Compound	Case	Theory	Remark	Result
a-Al₂O₃ functionalized with OH at 7.2 groups/nm²	C atom (in C12H31MoN4; bonded to 3 H and N; C-N 1.47 Å) of reacted Mo(NtBu)2(NMe2)2 (turned into C12H31MoN4 (with H from the slab, on O)), coverage 0.45 per nm²	r2SCAN ΔSCF on r2SCAN+rVV10 geometries	its lab check passed, but had no case like this; one small patch, and a learned potential made the glass; the surface is metastable, as it has a lower form; other products may be lower	C 1s core-level binding energy (CLBE, from the surface's pre-adsorption vacuum level, aligned to one measured peak) 291.55 eV
intermediate in the gas-phase ligand-exchange reaction NiCl₂ + SiH₂Cl₂ → NiHCl + SiHCl₃	triplet, with both the old and the new bonds	PBE0-D3(BJ)//ωB97X-D3(BJ) (ωB97X-V for some structures)	not checked against measurements	enthalpy relative to the separated reactants at 298 K 14.0 kJ/mol